D019 TiCo3 (P63/mmc), (10-10) surface, 8.7 Å film by MEAM (force field) -> surface energy 2.7 J/m2
AuAsTe (C2/m), (100) surface, 5.9 Å film by HSE06 hybrid DFT (remark: doubtful: it includes the strain energy of another functional's geometry) -> surface energy 0.2 J/m2
CdGaAsS (#160), (11-20) facet, 8.1 Å thick film by HSE06 hybrid DFT -> surface energy 0.5 J/m2
intermetallic PdAg<sub>2</sub> (#62), (100) facet, 11.5 Å thick film by EAM (force field) -> surface energy 1.3 J/m2
intermetallic Fe<sub>4</sub>Ir (#87), (110) facet, 9.1 Å thick film by HSE06 hybrid DFT (remark: doubtful: it includes the strain energy of another functional's geometry) -> surface energy 2.1 J/m2
intermetallic Zr<sub>2</sub>Co<sub>2</sub>Sn (#65), (100) facet, 7.8 Å thick film by DFT-LDA (remark: doubtful: it includes the strain energy of another functional's geometry) -> surface energy 2.0 J/m2
CoPdAs6 (C2/m), (110) surface, 8.9 Å film by r2SCAN meta-GGA (remark: doubtful: it includes the strain energy of another functional's geometry) -> surface energy 0.9 J/m2
cerium iridium antimonide CeIrSb (#62), (010) facet, 6.8 Å thick film by PET-OMat-S (machine-learned potential) -> surface energy 0.9 J/m2